Simulation summary

[r2SCAN meta-GGA] B impurity at the (10-13) symmetric tilt boundary with [1-210] tilt axis in hexagonal close-packed Ru, one solute atom per 0.67 nm² (remark: this method missed its lab check): minimum segregation energy over all sites, relative to an interstitial site in bulk Ru (negative if bound) = -1.98 eV
[DFT (PBEsol)] interfacial O at coincident Ru(0001)/TiN(001), one solute atom per 1.01 nm², matched at 16:11 surface cells, rotated by 4.3°, TiN strained by 3.1% and -0.2% (remark: not checked against measurements; an idealized interface, with no sites tried inside the TiN): minimum segregation energy over all sites, relative to an interstitial site in bulk Ru (negative if bound) = -2.26 eV